crystal, space group, system, functional, remark, result
cubic CeO₂, -, "N interstitial (Nᵢ), using elemental reference phases for the atomic chemical potentials", HSE06 hybrid DFT, a lower state may be missing; not checked against measurements, formation energy with Fermi level in mid gap 3.40 eV; most stable charge with Fermi level in mid gap 2 e; formation energy with Fermi level at valence band top (charge +3) -1.58 eV; formation energy with Fermi level at valence band top (charge +2) -0.23 eV; formation energy with Fermi level at valence band top (charge +1) 1.70 eV; formation energy with Fermi level at valence band top (charge -1) 6.71 eV
baddeleyite (ZrO₂), -, "substitutional Ge on the Zr site (Ge_Zr), charge +1, spin 1/2, about C1 symmetry, nucleus: Zr with 7 O at 2.02 to 2.29 Å, 2.14 Å from the atom with the most spin", r2SCAN on HSE06 geometries, the isotropic part lacks core polarization; in a test radical the isotropic part was over 25% off the all-electron value, axial ⁹¹Zr hyperfine coupling b (A∥ = a + 2b) -0.35 MHz
first transition state in the aqueous oxidation of the Si-Si bond of Si(SiH3)2(OH)-SiH3 (a cluster model of silicon) by H2O2, -, "1 further explicit water, etchant at 1 mol/L, multistep oxidation; at this point: Si-O forms and 2 H transfers", B3LYP-D4/C-PCM, -, Si-Si distance (bond to the leaving group) 2.365 Å; magnitude of the imaginary frequency 240 cm-1; Si-O distance (forming bond) 1.880 Å; angle between the forming bond and the bond to the leaving group 86 degrees
reaction RhCp(CO)2* + O* → Rh(cyclo[CCHCHCHCH])(CO)2* + OH* on Rh(111), -, -, r2SCAN+rVV10//rev-vdW-DF2, this method puts whole depositions too far uphill; a ligand is bound by another atom than usual; the slab's lower magnetic state isn't used, reaction energy (each species adsorbed separately) -0.84 eV
"fluorinated (111) surface of cubic bixbyite In₂O₃, 3.4 F atoms/nm²", -, "reaction In* + 3 F* + 2 C2H6(g) → In vacancy + InF(C2H5)2(g) + 2 HF(g) at a top In atom (originally bonded to 3 O and 3 F), surface area of 1.78 nm² per cell", ωB97M-V//r2SCAN+rVV10, r2SCAN+rVV10 missed its lab check on which materials etch, overall reaction energy per atom removed 8.02 eV
reduced-density amorphous InGaZnO₄ (ρ = 5.53 g cm⁻³), -, "O atom (bonded to 3 In and 1 Ga; 3.61 Å from the defect) at an O vacancy holding one H (charge -1; as H on metal; the missing O was bonded to 4 In; nearest metals In at 1.9 Å, In at 2.0 Å, In at 2.5 Å, In at 2.7 Å and Ga at 3.6 Å)", LAK on r2SCAN geometries, "such values missed their lab check; a learned potential made the glass; metals trap two of the electrons, and in HSE06 such forms are almost never as stable as charge +1; includes a lasting rearrangement of the glass", quadrupole coupling C_Q of ¹⁷O 2.79 MHz
reaction Ru(cymene)(chd)* → Ru(cyclo[CH2CHCHCHCHCH])(cymene)* + H* on Ru(10-15), -, "chd: 1,3-cyclohexadiene, cymene: p-cymene", harmonic transition-state theory on rev-vdW-DF2, this method missed its lab check on barriers, "log10 of the forward rate constant in s⁻¹ (200 °C) 13.0; log10 of the forward rate constant in s⁻¹ (300 °C) 13.0; log10 of the forward rate constant in s⁻¹ (400 °C) 13.0; log10 of the backward rate constant in s⁻¹ (300 °C, per site at unit coverages) 7.1; log10 of the reaction probability per collision from the gas (300 °C) 0.0"
intermetallic Al₃Sc, Pm3̄m, "F interstitial (Fᵢ), lowest-energy site, F referenced to gas-phase F₂", RPBE on rescaled r2SCAN geometries, not checked against measurements, solution energy (without zero-point energy) -1.61 eV; solution energy (with zero-point energy from r2SCAN) -1.59 eV
amorphous SiO2 with 4.1 OH per nm², -, "etch step (*O)Si(OH)3 + H2O(g) + H2O(g) → *OH + H2O(g) + Si(OH)4(g) (H2O breaking the last Si-O back bond, with a second H2O as the proton's relay; once the site has reacted with 1 H2O), at a site where one Si atom starts bonded to O at 1.61, O at 1.62, O at 1.63, O at 1.64 Å, 1.45 nm² cell", r2SCAN+rVV10, "one patch of a glass that a learned potential made; one site of one small amorphous model; the surface is metastable, as it has a lower form", lower bound on the transition state's imaginary frequency 264 cm-1
zinc blende AlN with Ca on 33.3% of the cation sites and Ta on 16.7% of the cation sites, -, "stress-free, one quasi-random Al24Ca16Ta8N48 cell", HSE06 on r2SCAN+rVV10 geometries, not checked against measurements, energy relative to the wurtzite phase 68.7 meV per formula unit
gas-phase dissociative ionization e⁻ + CuCl(PMe3) → Cu(PMe3) + Cl⁺ + 2 e⁻, -, -, B2GP-PLYP-D3(BJ)//ωB97X-D3(BJ), not checked against measurements, thermochemical threshold energy at 0 K 18.09 eV
the gas-phase dissociative ionization e⁻ + ZrF(OH) → ZrF⁺ + OH + 2 e⁻, -, -, ωB97M-V//ωB97X-D3(BJ), not checked against measurements; a ground state's spin is unsure, thermochemical threshold energy at 0 K 12.16 eV
bare Mo(110) surface, -, "reaction Ru(dmbd)(CO)3 → Ru(dmbd)(CO)2* + CO* (Ru(dmbd)(CO)3 = tricarbonyl(2,3-dimethylbutadiene)ruthenium), A = 1.12 nm² per cell", optB88-vdW//r2SCAN+rVV10, not checked against measurements, "reaction energy (from the separated reactants to the adsorbed products, with the surface annealed) -4.84 eV"
an adlayer of C2H5 on Al-terminated γ-TiAl(110), -, 1.37 nm² cell, RPBE//rev-vdW-DF2, not checked against measurements; the surface itself rearranges, "mean formation energy per adsorbate (2.2 per nm², against CH4(g) and H2(g)) 1.84 eV; mean formation energy per adsorbate (2.9 per nm², against CH4(g) and H2(g)) 1.79 eV; mean formation energy per adsorbate (3.7 per nm², against CH4(g) and H2(g)) 1.78 eV; mean formation energy per adsorbate (4.4 per nm², against CH4(g) and H2(g)) 1.80 eV; mean formation energy per adsorbate (5.1 per nm², against CH4(g) and H2(g)) 1.86 eV; mean formation energy per adsorbate (5.8 per nm², against CH4(g) and H2(g)) 1.95 eV"
a free-standing (001) film of 6 cation layers cut from polar orthorhombic (Pca21) Hf0.5Zr0.5O2, -, "polar axis c, Hf and Zr in alternate planes, in-plane lattice relaxed, with areas as cut, with 1 × (OH⁻ added on the positive face and H⁺ added on the negative face) per 26 Å² cell", PBEsol on r2SCAN+rVV10 geometries, not checked against measurements; sensitive to the arrangement of H, vacuum level at the polarization's positive face minus that at its negative face 0.20 eV
an O vacancy with 2 N in place of 2 O beside it near the interface of amorphous HfO2 on amorphous InGa3Zn2O8, -, 0.7 Å into the amorphous InGa3Zn2O8 from interface 1, r2SCAN meta-GGA, one site in one model; a metastable level in HSE06; the glass itself may hold the carrier; the defect moves or rebonds away from this site; includes a wider rearrangement of the stack; the same calculation in HSE06 missed its lab check, transition level above valence band of amorphous InGa3Zn2O8 (+2/+1) 1.41 eV; transition level above valence band of amorphous InGa3Zn2O8 (+1/0) 1.18 eV
layered hexagonal (held flat) Al0.75Sc0.25N with La on 16.7% of the cation sites, -, "clamped to the wurtzite phase's (0001) plane at 0% biaxial strain, one quasi-random Al28Sc12La8N48 cell", r2SCAN+rVV10, -, mean Bader charge of Al 2.48 e; mean Bader charge of La 1.77 e; mean Bader charge of Sc 1.85 e; mean Bader charge of N -2.21 e
isolated Hf atom on free-standing monolayer 1H-MoS₂ with one Nb-for-Mo substitution, -, -, RPBE on r2SCAN+rVV10 geometries, not checked against measurements; a trap on the path costs more to leave; assumes that the spin changes freely, barrier to pass through the sheet from where it lands 3.19 eV
amorphous carbon-doped silicon oxide (SiCOH) with a methyl/Si molar ratio of two thirds (represented by Si₂₇C₁₈O₄₅H₅₄), -, "reaction Si-CH3 + CH3OH → Si-OCH3 + CH4 of one molecule with one Si-CH3 bond, precursor complex at one representative site, r(Si–C) = 1.83 Å, first shell of attacked Si: 3 O + 1 C, of leaving C: 3 H + 1 Si, at 109°, 111° and 112° from the C–Si bond", r2SCAN+rVV10, the glass is a bond-switching model, Bader charge of the attacked Si 3.16 e; Bader charge of the leaving C -0.79 e; Bader charge of the molecule's O -1.20 e; Bader charge of the transferred H 0.63 e
clean MgO(100), -, "C atom (bonded to O and 2 C; one of 2 alike) of intact adsorbed acetylacetone (enol), adsorbed at an areal density of 0.71/nm²", r2SCAN+rVV10, "at best metastable, as a reacted form is lower", bond length C-O 1.26 Å; shortest bond length C-C 1.42 Å; longest bond length C-C 1.49 Å; height above the adsorbate-free surface's top heavy atom 3.0 Å
β-Si3N4, P63/m, "P on Si's site next to P on Si's site, charge 0, atom: P with 3 N at 1.72 to 1.77 Å, part of the defect", PBEsol ΔSCF on r2SCAN geometries, "such values missed their lab check, which had only other elements", core-level P 2p binding-energy shift (relative to P on Si's site at charge +1) -2.79 eV
an extra Cu atom in amorphous CaMgSi2O6, -, "charge 0, mean over cells' lowest sites", HSE06 on r2SCAN geometries, not checked against measurements; a learned potential made the glass, solution energy (against a free Cu atom) -0.24 eV
surface obtained from bare monoclinic HfO₂(1̄11) by removing 5.3 O per nm² and filling the vacated sites with S, -, surface area of 1.31 nm² per cell, r2SCAN+rVV10, -, highest occupied level of the slab's upper half (relative to vacuum) -6.56 eV; lowest unoccupied level of the slab's upper half (relative to vacuum) -3.94 eV
4H-SiC (P63mc) with Ga on 0.781% of the Si sites (3.8×10²⁰ cm⁻³), -, "periodic array of neutral dopants, site beside 4 C (hexagonal), at the undoped r2SCAN lattice, site symmetry 3m, no spin-orbit coupling", TASK on r2SCAN geometries, not checked against measurements, calculated band gap of the undoped host 2.955 eV